First-principles data

According to GGA-PBEsol, a Ga atom occupying a Ge lattice site (GaGe) in GeSi3 in P-4m2 (1 in 8) (remark: doubtful) has a substitution energy of 0.52 eV.
At the PET-OMat-S (machine-learned potential) level, Pd substituting for Ni in Co2NiAl in I4/mmm (1 in 8) shows a substitution energy of 0.07 eV.
At the GGA-PBE level, La substituting for Cd in CdZnO2 in P3m1 (1 in 9) shows a substitution energy of -4.91 eV.
According to PET-OMAD-S (machine-learned potential), a Pb atom occupying an Al lattice site (PbAl) (12-fold site) in Al2Zn3Pt3 in Pm (1 in 8) has a substitution energy of 2.94 eV.
At the r2SCAN+rVV10 level, a Sn atom occupying a Bi lattice site (SnBi) in Li6SbBi in R-3m (under -0.5% of biaxial strain in the (0001) plane ({111} on the underlying cubic axes), 1 in 4) (remark: doubtful: it includes the strain energy of another functional's geometry) shows a substitution energy of 0.94 eV.
According to PET-OMat-S (machine-learned potential), a Si atom occupying a Ge lattice site (SiGe) in TaScGe2Te2 in P4mm (1 in 8) has a substitution energy of 0.02 eV.
At the GGA-PBEsol level, Cu substituting for Pb (site 2 of 2) in Pb3ZrTi2O9 in Pmm2 (1 in 6) shows a substitution energy of 2.11 eV.
At the r2SCAN+D4 level, Ga substituting for Zn (site 1 of 3) in Zn3InAlO6 in R3m (1 in 12) (remark: doubtful) shows a substitution energy of 0.07 eV.
At the PBE+D3(BJ) level, an Au atom occupying a Cd lattice site (AuCd) in CdS in R3m (under -0.75% of biaxial strain in the (111) plane, 1 in 16) (remark: doubtful: it includes the strain energy of another functional's geometry) shows a substitution energy of 2.41 eV.
According to GGA-PBEsol, a Zr atom occupying a Hf lattice site (ZrHf) in Nb2HfCN2 in P-3m1 (1 in 4) has a substitution energy of 0.01 eV.
At the GGA-PBE level, an Y atom occupying a Sc lattice site (YSc) in NiAs-type ScTe in P6_3/mmc (under +1% of biaxial strain in the (0001) plane, 1 in 18) (remark: doubtful: it includes the strain energy of another functional's geometry) shows a substitution energy of -0.20 eV.
According to GGA-PBE, a Cu atom occupying a Ni lattice site (CuNi) (site 2 of 2) in Ni2CoRuSi8 in P2/m (1 in 4) has a substitution energy of 1.50 eV.
According to r2SCAN meta-GGA, a Ga atom occupying a Ti lattice site (GaTi) in TiZrBa2O6 in Amm2 (1 in 4) has a substitution energy of 6.40 eV.
At the GGA-PBE level, a Sn atom occupying a Sb lattice site (SnSb) in half-Heusler PtYSb (1 in 8) shows a substitution energy of 0.38 eV.
According to MACE-MPA-0+D3(BJ) (machine-learned potential), a C atom occupying a N lattice site (CN) in Al3NO3 in R-3m (1 in 4) has a substitution energy of 4.01 eV.
At the GGA-PBE level, a vanadium atom occupying a Ta lattice site in alpha-Ta2C (1 in 18) (remark: doubtful: it includes the strain energy of another functional's geometry) shows a substitution energy of 0.50 eV.
At the r2SCAN meta-GGA level, a Mg atom occupying a Li lattice site (MgLi) in ferroelectric TaLiO3 (1 in 8) shows a substitution energy of 0.48 eV.
According to PW91, a Te atom occupying a Cl lattice site (TeCl) in a sheet of Ge4P2BrCl (1 in 4) (remark: doubtful: it includes the strain energy of another functional's geometry) has a substitution energy of 1.70 eV.
At the RPBE level, a S atom occupying a N lattice site (SN) (next to 6 Zr) in Zr2Hf2CN3 in R3m (1 in 12) (remark: doubtful: it includes the strain energy of another functional's geometry) shows a substitution energy of 1.69 eV.
According to GGA-PBEsol, an In atom occupying a Zn lattice site (InZn) (site 1 of 2) in ZnMgO2 in P3m1 (1 in 8) has a substitution energy of 1.05 eV.
According to GGA-PBEsol, a Ge atom occupying a P lattice site (GeP) in SnNaP in Cmc2_1 (under +1% of biaxial strain in the (10-10) plane (on the ordered crystal's own axes), 1 in 8) (remark: doubtful: it includes the strain energy of another functional's geometry) has a substitution energy of 1.14 eV.
According to vdW-DF2, Ag substituting for Pd in CsCl-type LiPd in Pm-3m (1 in 16) (remark: doubtful: it includes the strain energy of another functional's geometry) has a substitution energy of 0.30 eV.
At the GGA-PBE level, an Ag atom occupying a Zn lattice site (AgZn) (site 5 of 5) in Zn5MgO6 in Cm (1 in 15) shows a substitution energy of 3.84 eV.
According to SevenNet-l3i5 (machine-learned potential), an As atom occupying a Te lattice site (AsTe) (site 4 of 5) in ZnCd5SeTe5 in P3m1 (1 in 15) has a substitution energy of 0.97 eV.